- Ni3Pt2 [Fdd2, orthorhombic]: r2SCAN + SOC Pt orbital magnetic moment (spin quantization axis along a) 0.094 μB, platinum orbital moment m_orb for S ∥ c 0.105 μB
- GaCrWO6 [P42nm, tetragonal]: r2SCAN+U magnitude of the Cr quadrupole coupling constant 2.43 MHz, highest zero-field quadrupole resonance frequency of the Cr nuclei 1.30 MHz, V_zz(W) -11.2 ×10²¹ V/m², (V_xx − V_yy)/V_zz at the W site 0.70
- Ta3V2W3 [Immm, orthorhombic]: r²SCAN average QTAIM atomic volume of Ta 15.4 Å^3, average QTAIM atomic volume of V 12.0 Å^3, average QTAIM atomic volume of W 19.4 Å^3
- In3Sb5O12 [I-43m], 121Sb Mössbauer spectrum: r²SCAN ⟨δ⟩ relative to InSb -2.72 mm/s